Simulation summary

With r2SCAN+rVV10, we obtain for LiGeBr3 (P1) a magnetic moment of 0.00 μB/atom. With r2SCAN+rVV10, we obtain for BaGeH (Cmcm) a density of 4.89 g/cm³, an energy above competing phases of 56 meV/atom, a cohesive energy of 3.47 eV/atom and a states at Fermi level of 0.27 per eV per atom. Calculations on tetragonal yttrium oxychloride (gap: G0W0) with the Bethe-Salpeter equation (on r2SCAN's bands) yield a binding energy of the lowest singlet exciton by the Bethe-Salpeter equation of 0.623 eV, a height of the first bright exciton above the lowest singlet of 0.000 meV, a total oscillator strength of the first bright exciton of 0.58 per nm³ and a height of the lowest singlet exciton above the lowest triplet of 51.0 meV. Calculations on In3Pb (R-3m) with PBEsol with the coupling to phonons yield a Sommerfeld coefficient γ of 9.48 mJ/(mol K²).